Platinum on the cobalt site (next to 6 Co, 3 Mo and 3 W) in ordered W0.25Mo0.75Co in P-6m2 (25% Pt) was studied in DFT (r2SCAN) (remark: doubtful), where its DOS near EF (about ±0.4 eV) equals 1.012 states/eV per atom, its net spin magnetization integrated over the cell equals 3.566 Bohr magnetons and its largest on-site spin moment equals 1.441 Bohr magnetons.
Within DFT-PBE, the (110) body-centered cubic Li surface (7.3 Å film) is found to have an E_surf of 0.50 J/m2.